DFT results

PBEsol on HSE06 geometries predicts that C in an interstitial position paired with substitutional S in c-silicon (charge +1, spin 1/2, about Cs symmetry, nucleus: Si with 1 C at 1.89 Å and 3 Si at 2.34 to 2.43 Å, 1.89 Å from the atom with the most spin) (remark: another electronic state than HSE06's) has a spin-up minus spin-down electron count in the atom's Voronoi cell of 0.013 electrons.
HSE06 gives Co replacing Hf in monoclinic hafnium oxide (charge +1, spin 1, about C1 symmetry, nucleus: Co with 6 O at 1.83 to 2.06 Å, part of the defect and with the most spin) (remark: a lower, rearranged state exists; the ground state is unsure) a spin-up minus spin-down electron count in the atom's Voronoi cell of 1.248 electrons, a s-orbital spin population in the atom's PAW sphere of 0.007 electrons, a p-orbital spin population in the atom's PAW sphere of 0.012 electrons and a d-orbital spin population in the atom's PAW sphere of 1.215 electrons.